DFT results

Task: estimate the r2SCAN+rVV10 result for an O atom (bonded to C, and to Si of the surface) of intact adsorbed acetone on dried a-SiO<sub>2</sub> with strained, exposed Si atoms and 1.4 free OH groups per nm² (surface coverage 0.69 nm⁻²) (remark: one small patch, and a learned potential made the glass; the surface is metastable, as it has a lower form; at best metastable, as a reacted form is lower).
Answer: bond length O-C 1.25 Å, bond length O-Si (to the surface) 1.82 Å and height above the adsorbate-free surface's top heavy atom 0.2 Å

Q: What does r2SCAN+rVV10 give for an O atom (bonded to C and Hf, and to Mo of the surface) of intact adsorbed Hf(OMe)4 on Mo(110), with half a layer of O in threefold hollows (2×1) (coverage 0.89 per nm²)?
A: The bond length O-C is 1.43 Å, the bond length O-Hf is 2.11 Å, the bond length O-Mo (to the surface) is 2.18 Å and the height above the adsorbate-free surface's top heavy atom is 1.1 Å.